{"compound": "amorphous InGaZnO4 of low density (5.24 g/cm³)", "system": "O atom (bonded to 2 In and 2 Zn; 3.19 Å from the defect) at an O vacancy (charge 0; the missing O was bonded to 2 In and 2 Zn; nearest metals In at 1.5 Å, Zn at 2.3 Å, In at 2.3 Å, Zn at 3.3 Å and Ga at 3.4 Å)", "method": "DFT (r2SCAN)", "remark": "not checked against measurements; a learned potential made the glass; with the core hole its sign may differ", "initial-state O 1s binding-energy shift (relative to its element's mean in the defect-free film) [eV]": 0.31, "initial-state O 1s binding-energy shift (relative to the same atom without the defect) [eV]": -0.02}